First-principles data

Calculations on thermal atomic layer deposition of molybdenum on Mo(110) from alternating pulses of MoI$_{4}$ and AlH$_{3}$(N(CH$_{3}$)$_{3}$) (doses: 10 Pa for 2 s then 100 Pa for 10 s, with 5 s purges) with a mean-field microkinetic model on r2SCAN+rVV10//rev-vdW-DF2 (worse than guessing on published processes) (remark: this model missed its lab check; some by-products' volatility is assumed; saturation is unsure, as dense layers rebuild the surface; the cycles deposit an excess of the co-reactant's metal, off the film's composition, with solid C favoured; the co-reactant alone keeps depositing its own metal) yield a net Mo growth per cycle (400 °C) of 24 atoms/nm².